DFT results

Task: estimate the MACE-MPA-0 (machine-learned potential) result for the (110) surface of WAs [I41md] (7.1 Å film).
Answer: surface energy γ 1.23 J/m2

Task: estimate the r2SCAN+D3(BJ) result for the (100) face of Li4CuNCl2 [Immm] (5.4-Å-thick slab).
Answer: surface energy γ 1.14 J/m2

Task: estimate the DFT-PBEsol result for the (010) face of In2AlNP2 [Imm2] (5.9-Å-thick slab).
Answer: surface energy γ 0.95 J/m2

Task: estimate the rev-vdW-DF2 result for the (101) face of BaY2O2 (barium yttrium oxide) [I4/mmm] (7.7-Å-thick slab) (remark: doubtful: it includes the strain energy of another functional's geometry).
Answer: surface energy γ 0.74 J/m2

Task: estimate the DFT-r2SCAN result for the (100) surface of ZrCoSi [Pnma] (12.8 Å film).
Answer: surface energy γ 2.42 J/m2

Task: estimate the HSE12s result for the (110) face of Ta-Ni-Al compound TaNi4Al5 [P4/mmm] (6.0-Å-thick slab) (remark: doubtful: it includes the strain energy of another functional's geometry).
Answer: surface energy γ 1.98 J/m2

Task: estimate the PET-OMat-S (machine-learned potential) result for the (110) surface of Hf2NiAg3 [P4mm] (9.7 Å film).
Answer: surface energy γ 1.32 J/m2

Task: estimate the r2SCAN+D3(BJ) result for the (110) surface of Mg3Sc4Cu [P4/mmm] (4.6 Å film) (remark: doubtful: it includes the strain energy of another functional's geometry).
Answer: surface energy γ 1.30 J/m2

Task: estimate the DFT-r2SCAN result for the (010) surface of TaW3Mo4 [Immm] (4.5 Å film).
Answer: surface energy γ 3.09 J/m2

Q: What does DFT-r2SCAN give for the (101) surface of RhNi4Al5 [P4/mmm] (8.5 Å film)?
A: The surface energy γ is 2.45 J/m2.

Task: estimate the PET-MAD-S 1.6 (machine-learned potential) result for the (110) face of KTaN2 (potassium tantalum nitride) [I-42d] (8.2-Å-thick slab).
Answer: surface energy γ 1.77 J/m2

Q: What does DFT-HSE06 give for the (100) face of BaZrN2 (barium zirconium nitride) [P4/nmm] (10.3-Å-thick slab)?
A: The surface energy γ is 1.07 J/m2.

Q: What does DFT-HSE06 give for the (110) face of Mg-Y-Pd-Ag compound MgYPdAg [F-43m] (7.2-Å-thick slab) (remark: doubtful: it includes the strain energy of another functional's geometry)?
A: The surface energy γ is 0.93 J/m2.

Task: estimate the EAM (force field) result for the (010) face of Pd-Au compound Pd4Au3 [Immm] (5.9-Å-thick slab).
Answer: surface energy γ 1.36 J/m2

Task: estimate the vdW-DF-cx result for the (001) face of HfTaSi (hafnium tantalum silicide) [I4/mmm] (21.7-Å-thick slab).
Answer: surface energy γ 2.32 J/m2

Task: estimate the DFT-HSE06 result for the (110) face of HfMoSi4 (hafnium molybdenum silicide) [P4/mmm] (9.1-Å-thick slab) (remark: doubtful: it includes the strain energy of another functional's geometry).
Answer: surface energy γ 1.95 J/m2

In the lab, Ni (Fm-3m) shows a mean surface energy of 1.81 J/m² (at the melting point).
Q: What does DFT-PBEsol give for the (11-20) face of hcp Ni (7.3-Å-thick slab)?
A: The surface energy γ is 2.65 J/m2.

Q: What does DFT-HSE06 give for the (110) face of Al2SiS [I-42d] (11.7-Å-thick slab)?
A: The surface energy γ is 0.79 J/m2.

Task: estimate the rMS-RPBEl result for the (110) face of BaAg2SiSe2Te2 [Fmm2] (14.5-Å-thick slab) (remark: doubtful: it includes the strain energy of another functional's geometry).
Answer: surface energy γ 0.05 J/m2

Q: What does DFT (LDA) give for the (100) face of Nb-Rh compound Nb2Rh [I4/mcm] (12.4-Å-thick slab) (remark: doubtful: it includes the strain energy of another functional's geometry)?
A: The surface energy γ is 2.69 J/m2.

Q: What does optB88-vdW give for the (11-20) face of Ti-Nb-Mo compound TiNbMo [P3m1] (4.5-Å-thick slab) (remark: doubtful: it includes the strain energy of another functional's geometry)?
A: The surface energy γ is 2.42 J/m2.

Task: estimate the HSE12 result for the (100) face of Ag-Cu compound Ag4Cu [I4/m] (9.5-Å-thick slab) (remark: doubtful: it includes the strain energy of another functional's geometry).
Answer: surface energy γ 0.99 J/m2

Q: What does DFT-HSE06 give for the (10-10) face of Cs-Na-Bi compound CsNa2Bi [P-3m1] (9.7-Å-thick slab)?
A: The surface energy γ is 0.27 J/m2.

Q: What does SevenNet-l3i5 (machine-learned potential) give for the (100) face of Ag-Cu compound Ag5Cu3 [C2/m] (9.0-Å-thick slab)?
A: The surface energy γ is 1.00 J/m2.